Computed values

Within r2SCAN+rVV10, an unsupported 8-cation-layer (101) slab cleaved from ferroelectric o-HfO₂ (Pca21) (polar axis c, with 1 × (O replaced by 2 F) on each face per 36 Å² cell) (remark: not checked against measurements; it may have no barrier to the lower form; only metastable) is found to have an effective coordination number in cation layer 7 (counted from the polarization's positive face) of 6.2 and an effective coordination number in cation layer 8 (counted from the polarization's positive face) of 5.4.
Within r2SCAN+rVV10, a free-standing wurtzite (P6_3mc) GaN(112̄0) slab with 10 cation layers (with 3 H2O taken up on each face per 29 Å² cell) (remark: not checked against measurements; some molecules are loosely bound and turn easily; sensitive to the arrangement of H) is found to have an effective coordination number in cation layer 7 (counted from the face with the higher vacuum level) of 4.0, an effective coordination number in cation layer 8 (counted from the face with the higher vacuum level) of 4.0, an effective coordination number in cation layer 9 (counted from the face with the higher vacuum level) of 4.0 and an effective coordination number in cation layer 10 (counted from the face with the higher vacuum level) of 3.9.
an unsupported 12-cation-layer (001) slab cleaved from ferroelectric o-Hf₀.₅Zr₀.₅O₂ (Pca21) (polar axis c, Hf and Zr in alternate planes, with 2 H2O taken up on each face and 1 × (H⁺ taken off on the positive face and H⁺ added on the negative face) per 26 Å² cell) was studied in r2SCAN+rVV10 (remark: not checked against measurements), where its effective coordination number in cation layer 7 (counted from the polarization's positive face) equals 6.8, its effective coordination number in cation layer 8 (counted from the polarization's positive face) equals 6.8, its effective coordination number in cation layer 9 (counted from the polarization's positive face) equals 6.8, its effective coordination number in cation layer 10 (counted from the polarization's positive face) equals 6.8, its effective coordination number in cation layer 11 (counted from the polarization's positive face) equals 6.7 and its effective coordination number in cation layer 12 (counted from the polarization's positive face) equals 6.8.
Within r2SCAN+rVV10, an unsupported 8-cation-layer (011) slab cleaved from ferroelectric o-ZrO₂ (Pca21) (polar axis c, with 5 H2O taken up on each face per 38 Å² cell) (remark: not checked against measurements) is found to have an effective coordination number in cation layer 7 (counted from the polarization's positive face) of 6.6 and an effective coordination number in cation layer 8 (counted from the polarization's positive face) of 6.5.